## amorphous mixed oxide of indium, gallium and zinc in the atomic proportions 2:1:1, Ga atom (bonded to 4 O; 2.95 Å from the defect) at interstitial H (charge -1; as a hydroxyl; nearest metals In at 2.7 Å, In at 2.8 Å, In at 2.9 Å, Ga at 2.9 Å and Ga at 2.9 Å)
r²SCAN results
remark: such values missed their lab check; a learned potential made the glass; metals trap two of the electrons, and in HSE06 such forms are almost never as stable as charge +1; includes a lasting rearrangement of the glass
C_Q(⁷¹Ga): 12.9 MHz
ηQ: 0.74

## Si(100)-(2×1), with one H on each dimer atom, O atom (in CO2; bonded to C) of reacted CO2 (inserted into a surface Si-Si bond), coverage 0.85 per nm²
r2SCAN on r2SCAN+rVV10 geometries results
remark: other products may be lower
ground-state Bader charge of O: -1.14 e

## coincidence interface of C54 TiSi2(001) with Si-terminated 3C-SiC(111), surface cells 3:7, twist θ = 10.7°, ε(SiC) = 1.6% and 1%, a < b < c
RPBE results
remark: not checked against measurements; an idealized interface
W_sep for cleavage within the TiSi₂, interfacial TiSi₂ layer left on the interface: 2.45 J m⁻²

## the gas-phase dissociation NCl3⁺ → NCl2⁺ + Cl
ωB97M-V//ωB97X-D3(BJ) results
remark: not checked against measurements
E_diss at 0 K: 1.96 eV

## monoclinic AuAl (P2₁/m), Au-rich by 0.2 at.%, β = 92°
r2SCAN + dilute-defect thermodynamics results
remark: this method missed its lab check on diffusion in compounds; a lower path may exist
Ea,eff(V_Au, ∥b, 300 °C), formation + migration: 2.18 eV
effective activation energy for diffusion along b via the Al antisite-vacancy pair at 300 °C (formation + migration): 3.84 eV
effective activation energy for diffusion along b via the Au antisite-vacancy pair at 300 °C (formation + migration): 0.81 eV
effective diffusion activation energy parallel to b at 300 °C, divacancy mechanism, including formation and migration terms: 1.78 eV
Ea^eff (Al_i, b axis, 300 °C), formation + migration: 2.62 eV

## reaction Al(CH3CH(CH3)O)(CH3)2* → Al(CH3CH(CH3)O)(CH3)* + CH3* on Al-terminated γ-TiAl(110)
harmonic transition-state theory on r2SCAN+rVV10//rev-vdW-DF2 results
remark: the same calculation in rev-vdW-DF2 missed its lab check on barriers; the slab's lower magnetic state isn't used
log10 of the rate constant of the forward reaction in s⁻¹ at 200 °C: 12.3
log10 of the rate constant of the forward reaction in s⁻¹ at 300 °C: 12.4
log10 of the rate constant of the forward reaction in s⁻¹ at 400 °C: 12.4
common logarithm of the rate constant of the back reaction in s⁻¹ per site, at 300 °C and unit coverages: 12.0
log10 of the reaction probability per incident gas molecule at 300 °C: 0.0

## cubic titanium nitride (Fm3̄m), Si dissolved, chemical-potential range limited by precipitation of the pure elements or by vacancies forming spontaneously, without other compounds as competing phases
optB86b-vdW on r2SCAN geometries results
remark: the same calculation in r2SCAN missed its lab check
activation energy for Ti-vacancy-mediated diffusion at equilibrium under Ti-rich conditions, referenced to the most stable site: 5.90 eV
equilibrium activation energy for diffusion by the N vacancy mechanism, relative to its most stable site (Ti-rich limit): 3.69 eV
equilibrium activation energy for diffusion by the Ti vacancy mechanism, relative to its most stable site (N-rich limit): 3.38 eV
activation energy for N-vacancy-mediated diffusion at equilibrium under N-rich conditions, referenced to the most stable site: 11.23 eV

## Ti substituting for Al at the (211) twin boundary in θ-CuAl2, one solute atom per 0.74 nm²
PBEsol results
remark: not checked against measurements
ΔW_sep per solute atom (Rice-Wang), as-cleaved solute site, negative for embrittlement: 1.17 eV

## CuAu-I ordered InGaAs₂, Cu substitutional on Ga, ordered phase of the alloy, minimum-energy defect configuration at each q
DD-r2SCAN results
remark: not checked against measurements
double acceptor level (1-/2-) above Ev: 0.52 eV
dε(-1/-2)/dP, referenced to the VBM: 8 meV/GPa
pressure coefficient of the depth of the (-1/-2) charge transition level below the conduction band edge: 92 meV/GPa

## tetragonal YNi₂Si₂ (I4/mmm), (111)-oriented single crystal, current in the (111) plane at 90° to [11̄0], completely diffuse boundary scattering at the surfaces
r2SCAN + a Boltzmann size-effect model results
remark: not checked against measurements; its bulk resistivity comes from a calculation that missed its lab check
ρ_film (5 nm, 295 K): 20.1 μΩ cm
ρ_film (10 nm, 295 K): 16.2 μΩ cm
ρ_film (20 nm, 295 K): 14.3 μΩ cm

## amorphous InGaZnO4 of low density (4.75 g/cm³), In atom (bonded to 5 O; to 4 O without the defect; 2.72 Å from the defect) at interstitial H (charge -1; as a hydroxyl; nearest metals Zn at 2.4 Å, In at 2.7 Å, Ga at 3.0 Å, Zn at 3.4 Å and Zn at 4.0 Å)
LAK on r2SCAN geometries results
remark: such values missed their lab check, which had only other elements; a learned potential made the glass; metals trap two of the electrons, and in HSE06 such forms are almost never as stable as charge +1; includes a lasting rearrangement of the glass
¹¹⁵In quadrupolar coupling constant C_Q: -156 MHz

## polar orthorhombic (Pca21) Hf0.5Zr0.5O2 with La on 6.25% of the cation sites and compensating vacancies on 1.56% of the O sites, clamped to the polar phase's (001) plane at +2% biaxial strain, in its own lowest orientation, one quasi-random Hf15Zr15La2O63 cell
r2SCAN+rVV10 results
remark: not checked against measurements
smallest pseudocubic lattice constant: 5.011 Å
second-longest pseudocubic lattice parameter: 5.167 Å
length of the longest pseudocubic cell edge: 5.387 Å

## 4-formula-unit SrTiO₃ perovskite supercell with 1 La substituted for Sr and 1 Al for Ti, configuration: lowest energy found, film orientation: (001), biaxial strain: -2%, space group: P2, axes: pseudocubic with a ≤ b
r2SCAN+rVV10 results
remark: not checked against measurements; for one orientation of the dopants
unit-cell edge length a: 3.788 Å
cell length b: 3.788 Å
lattice constant c: 3.944 Å
cell volume divided by the number of formula units: 56.58 Å3
average M–X–M angle between connected octahedra: 170.9 deg

## unmodified ruthenium (0001), ordered monolayer of the phosphonic acid C11H25O3P (R-PO(OH)2 → RPO3H* + ½ H2, R = undecyl), molecular coverage 3.97 nm⁻², 1 per periodic cell
BEEF-vdW on rev-vdW-DF2 geometries results
remark: not checked against measurements
grafting energy per molecule from the vapour onto the ungrafted surface (favourable when negative): -2.20 eV
work function of the bare surface: 5.23 eV

## amorphous mixed oxide of indium, gallium and zinc in the atomic proportions 1:2:1, Zn atom (bonded to 4 O at 1.90 to 2.14 Å), defect-free quenched configuration #3
r²SCAN results
remark: such values missed their lab check; a learned potential made the glass; the sign means little, as η is near 1
⁶⁷Zn NMR quadrupolar coupling parameter C_Q: -24.7 MHz
ηQ: 0.91

## monoclinic HfO₂, space group P21/c, doped with lanthanum (12.5% of cation sites) and containing 3.12% compensating oxygen vacancies, zero pressure, one Hf₂₈La₄O₆₂ SQS
PBEsol results
orientationally averaged static dielectric constant, clamped cell: 19.4
ε_min^S (static, smallest principal value): 16.8
second-largest principal static permittivity at constant strain: 19.9
maximum principal static dielectric constant, strain-clamped: 21.6